formula & space group & method & remark & calculated absorption edge offset above Eg [eV] & absorption threshold for vertical transitions at α = 10 μm⁻¹ [eV] & direct-transition absorption coefficient α(589 nm) [per μm] & ideal solar conversion efficiency of a 0.5 micron thick PV cell without phonon-assisted absorption [%] \\
\hline
Zn4MnO5 & Cm & r2SCAN+U shifted to the HSE06 gap & - & 0.08 & 3.54 & 2.9 & 22.3 \\
AlInHgTe4 & I-4 & r2SCAN+rVV10 shifted to the HSE06 gap & - & 0.05 & 2.48 & 2.8 & 25.0 \\
Ba2Ag3US6 & C2/m & r2SCAN+rVV10 shifted to the HSE06 gap & - & 0.11 & 2.45 & 3.7 & 20.0 \\
CeErSe3 & Cmcm & r2SCAN+rVV10 shifted to the HSE06 gap & 4f levels left out & 0.52 & 3.38 & 3.1 & 16.2 \\
CrRb2I5 & Cm & r2SCAN+U+rVV10 shifted to the HSE06 gap & - & 0.19 & 2.05 & 11 & 25.6 \\
Ca4Ru2O9 & P21/c & r2SCAN shifted to the HSE06 gap & - & 0.16 & 2.90 & 0.00 & 8.4 \\
Sb2Te5 & C2/m & r2SCAN+rVV10 shifted to the HSE06 gap & - & 0.12 & 1.57 & 58 & 18.8 \\
Ag2SrGeS4 & Pmn21 & r2SCAN+rVV10 shifted to the HSE06 gap & - & 0.50 & 3.46 & 0.00 & 5.6 \\
Co2CuCl6 & C2/c & r2SCAN+U+rVV10 shifted to the HSE06 gap & - & 0.02 & 2.52 & 0.00 & 14.2 \\
TaMnSr2O6 & P21/c & r2SCAN+U shifted to the HSE06 gap & - & 0.44 & 4.51 & 0.00 & 4.7 \\
Sn3PbS4 & Pm & r2SCAN+rVV10 shifted to the HSE06 gap & - & 0.69 & 1.96 & 11 & 13.9 \\
CuLi2K3F8 & P-3m1 & r2SCAN shifted to the HSE06 gap & - & 0.01 & 2.28 & 0.00 & 16.0 \\